Calculated properties

crystal	space group	case	method	remark	result
InGaZnO4 (IGZO)	P2/m	Hg replacing Ga (Hg_Ga), Ga and Zn ordered in rows, charge 0, spin 1/2, about Cs symmetry, nucleus: Hg with 5 O at 2.09 to 2.21 Å, part of the defect, 2.18 Å from the atom with the most spin	HSE	the isotropic part lacks core polarization	principal ¹⁹⁹Hg hyperfine value (smallest in size) -1672 MHz; principal ¹⁹⁹Hg hyperfine value (middle in size) -2071 MHz; principal ¹⁹⁹Hg hyperfine value (largest in size) -2080 MHz
gaseous NH2OH	-	name: hydroxylamine	ωB97M-V//ωB97X-D3(BJ)	-	change in the cation's energy on relaxing from the neutral's geometry -1.53 eV
Mo (molybdenum)	Im-3m	diffusion of interstitial Cl, at the highest saddle for diffusion in three dimensions, Cl next to 5 Mo	r²SCAN	-	vibrational energy ħω of Cl in the fixed host (lower of two modes across the path) 54 meV; vibrational energy ħω of Cl in the fixed host (higher of two modes across the path) 66 meV
Si(100)-(2×1):Cl with one Cl per dimer atom	-	etch step (*Si)2(*SiCl)SiCl + NH3(g) → (*Si)2(*SiCl)Si(NH2) + HCl(g) (NH3 replacing Cl), 1.18 nm² cell	HSE06-D3(BJ)//r2SCAN+rVV10	its k-points omit Γ, so the gap may be too wide	theoretical gap of the thin slab with its surface states (before the step) 1.95 eV; highest occupied level of the slab (before the step, relative to vacuum) -6.55 eV; lowest unoccupied level of the slab (before the step, relative to vacuum) -4.60 eV; theoretical gap of the thin slab with its surface states (after the step, with any gaseous product gone) 1.96 eV; highest occupied level of the slab (after the step, with any gaseous product gone, relative to vacuum) -6.26 eV; lowest unoccupied level of the slab (after the step, with any gaseous product gone, relative to vacuum) -4.30 eV
bare Cu(111)	-	reaction [C6H5S]* + HfCp(NMe2)3 → NMe2* + [C6H5S]Hf(C5H5)(NMe2)2 (HfCp(NMe2)3 = (cyclopentadienyl)tris(dimethylamido)hafnium) at a full inhibitor layer of benzenethiol (bound by PhSH → C6H5S* + ½ H2; 5.4 per nm²), 1.48 nm² cell, gas at 10 Pa	transition-state theory on rev-vdW-DF2//r2SCAN+rVV10	not checked against measurements; a surface atom is drawn up, over an unknown barrier; with estimated vibrations	Arrhenius activation energy of desorption of the gaseous product (250 °C) 1.55 eV; log10 of the rate constant of desorption of the gaseous product in s⁻¹ (250 °C) 3.2
TiAl (titanium aluminide)	P4/mmm	antisite disorder, long-range order parameter 0.90, where 1 is ordered and 0 random	r2SCAN on PBEsol geometries	-	density of states at the Fermi level 0.77 states/(eV atom); energy above the perfect crystal 0.031 eV/atom
GaN (gallium(III) nitride)	-	N–S complex (N_i–S_N), charge 0, atom: N with 1 S at 1.64 Å and 3 Ga at 1.87 to 2.28 Å, 1.6 Å from the defect	PBEsol ΔSCF on r2SCAN geometries	such values missed their lab check	core-level N 1s binding-energy shift (relative to the perfect crystal) -0.41 eV
YNiGe3	Cmmm	r2SCAN structure, axes a < c < b	r2SCAN + Boltzmann transport with a constant mean free path	this method missed its lab check; a component's sign depends on the scattering that is assumed; the bands' parts of the mean Hall coefficient nearly cancel, so unequal scattering could change even its sign; so anisotropic that a polycrystal's value can lie far from the mean	ordinary weak-field Hall coefficient at 295 K (negative if electron-like) (field along a) -0.062 ×10⁻¹⁰ m³/C; ordinary weak-field Hall coefficient at 295 K (negative if electron-like) (field along b) 4.84 ×10⁻¹⁰ m³/C; ordinary weak-field Hall coefficient at 295 K (negative if electron-like) (field along c) -3.26 ×10⁻¹⁰ m³/C; ordinary weak-field Hall coefficient at 295 K (negative if electron-like) (averaged over directions) 0.506 ×10⁻¹⁰ m³/C
non-crystalline In–Ga–Zn oxide with [In]:[Ga]:[Zn] = 2:1:1	-	O atom (of a hydroxyl; neighbours In at 2.15 Å (which has 5 O), In at 2.25 Å (5 O), In at 2.35 Å (4 O); H at 0.981 Å; 0.98 Å from the defect) at interstitial H (charge -1; as a hydroxyl; nearest metals In at 2.5 Å, In at 2.7 Å, Zn at 2.7 Å, In at 2.8 Å and Ga at 3.0 Å)	r²SCAN	not checked against measurements; a learned potential made the glass; metals trap two of the electrons, and in HSE06 such forms are almost never as stable as charge +1; includes a lasting rearrangement of the glass; without the cell's charged background, about 0.2 eV higher per unit of positive charge; with the core hole its sign may differ	initial-state O 1s binding-energy shift (relative to its element's mean in the defect-free film) 1.10 eV; initial-state O 1s binding-energy shift (relative to the same atom without the defect) 1.08 eV
RuAl (ruthenium aluminide)	Pm-3m	C trapped at a vacancy of Ru, C next to 2 Al and 3 Ru	r²SCAN	-	vibrational energy ħω of C in the fixed host (lowest of three modes) 58 meV; vibrational energy ħω of C in the fixed host (middle of three modes) 88 meV; vibrational energy ħω of C in the fixed host (highest of three modes) 105 meV
Ge (germanium)	-	vacancy–Bi complex (V_Ge–Bi_Ge), net spin 1 μB at charge -2 and 0 μB at charge -3	DD-r2SCAN + one-dimensional multiphonon theory with HSE06 coupling	depends on the cell's size; other routes probably dominate; such values missed their lab check badly, and real capture can be far faster	direct multiphonon capture cross-section at 300 K (electron capture at charge -2) 1.7e-17 cm²
the reaction MoH2Cp2* → MoH2(cyclo[CCHCHCHCH])(Cp)* + H* on Si-terminated Mo3Si(110)	-	-	RPBE//rev-vdW-DF2	the reactant is unbound in this method, so this means little	activation barrier from the adsorbed reactant 0.29 eV
Al(CH3O)Cl(ads) → Al(CH3O)(ads) + Cl(ads) on Al-terminated Al3Ta(110)	-	-	harmonic transition-state theory on optB88-vdW//rev-vdW-DF2	the same calculation in rev-vdW-DF2 missed its lab check on barriers	log10 of the forward rate constant in s⁻¹ (200 °C) 4.6; log10 of the forward rate constant in s⁻¹ (300 °C) 6.1; log10 of the forward rate constant in s⁻¹ (400 °C) 7.1; log10 of the backward rate constant in s⁻¹ (300 °C, per site at unit coverages) 13.1
WAl5	P6322	(10-11) surface, outer planes as cut: Al/Al/W/Al at depths of 0.0/0.3/0.6/1.0 Å	optB88-vdW//rev-vdW-DF2	not checked against measurements	surface energy (at mid-range chemical potentials) 1.98 J/m²
non-bridging O bonded to one Hf near the a-HfO2/1L WS2 interface	-	2.0 Å into the amorphous HfO2 from interface 1	HSE06+D3(BJ)	one site in one model; a metastable level; this method missed its lab check	transition level above valence band of monolayer WS2 (+1/0) 0.47 eV; transition level above valence band of monolayer WS2 (0/-1) 0.41 eV
alpha-silicon nitride	-	Al interstitial defect (Al_i)	r2SCAN with HSE06 band edges	a lower state may be missing; the guest may have taken a host atom's site	zero phonon line (hole capture at charge 0) 3.38 eV; relaxation energy (hole capture at charge 0) 0.82 eV; emission width at 300 K (hole capture at charge 0) 0.62 eV
OH⁻-mediated Si–O bond breaking with N(CH3)4⁺ participation in the SiO2 model compound Si(OH)2F-OSiH3 in water	-	3 further explicit waters, etchant at 1 mol/L, its parts already together, associative path	r2SCAN-D4/SMD//B3LYP-D4	this method missed its lab check	Gibbs energy of the reactant complex relative to the separated reactants (25 °C) -34.1 kJ/mol; Gibbs energy of the first transition state relative to the separated reactants (Si-O forms and 2 H transfers, 25 °C) 17.2 kJ/mol; Gibbs energy of the intermediate relative to the separated reactants (adduct, 25 °C) -27.1 kJ/mol; Gibbs energy of the second transition state relative to the separated reactants (Si-O breaks, 25 °C) 5.8 kJ/mol; Gibbs energy of the product complex relative to the separated reactants (25 °C) -42.9 kJ/mol
an O vacancy holding two H in amorphous In2O3	-	Fermi level at the conduction band minimum, against ½O2 and ½H2	DD-PBE0	a learned potential made the glass; not checked against measurements	standard deviation over sites of the formation energy (charge +2) 0.33 eV; standard deviation over sites of the formation energy (charge 0) 0.54 eV
solid Zn(C11H22N2OPS)2 (C11H22N2OPS has SMILES CC(C)P([S-])(=NC(=O)N1CCCC1)C(C)C)	-	molecular crystal, space group P-1, 2 formula units per primitive cell	r2SCAN+rVV10//rev-vdW-DF2	the same calculation in rev-vdW-DF2 missed its lab check on differences between like compounds	static sublimation energy (no vibrations) 208.1 kJ/mol; sublimation enthalpy at 298 K 203.5 kJ/mol
electron-impact cracking of InHF2 gas to InHF⁺ + F + 2e⁻	-	-	B2GP-PLYP-D3(BJ)//ωB97X-D3(BJ)	not checked against measurements	thermochemical threshold energy at 0 K 12.42 eV
disordered RuO2 adlayer on Ru(0001) with surface OH coverage of 3.8 per nm² (model of native RuOx on Ru)	-	reaction O-H* + Hf(NMe2)4 → O-Hf(NMe2)3* + HNMe2 (Hf(NMe2)4 = tetrakis(dimethylamido)hafnium) at a full inhibitor layer of aniline (bound by aniline + OH* → C6H6N* + H2O; 3.8 per nm²), less one molecule per cell,, 1.57 nm² cell	r2SCAN+rVV10	not checked against measurements; its electronic state is in doubt; one patch of a glass that a learned potential made; the top may be a constrained point on the way into the layer	transition-state energy (relative to the separated reactants) -0.34 eV; shift of the transition-state energy by the inhibitor (inhibited less uninhibited surface, each at its best site) 2.99 eV
non-polar orthorhombic (Pbcn) HfO2 with Ti on 25% of the cation sites	-	stress-free, one quasi-random Hf24Ti8O64 cell	r2SCAN+rVV10	not checked against measurements	theoretical band gap (counting any defect levels) 3.61 eV
N at the Rh Σ3 (111)[1-10] symmetric tilt GB (fcc)	-	most stable site, one solute atom per 0.75 nm²	r²SCAN	-	shortest N-Rh distance from the solute 2.00 Å; Bader charge of the N solute -0.91 e; Voronoi volume of the N solute 8.0 Å³
H3O⁺-promoted hydrolysis of the Si–N bond of the Si3N4 model cluster SiF3-N(SiH3)2 in water	-	3 further explicit waters, etchant at 1 mol/L, associative path	PBE0-D3(BJ)/SMD//B3LYP-D4	this method missed its lab check; in ωB97M-V/SMD it lies below a neighboring minimum, so is no barrier from that side	Gibbs energy of the second transition state relative to the separated reactants (2 H transfers, 25 °C) 58.6 kJ/mol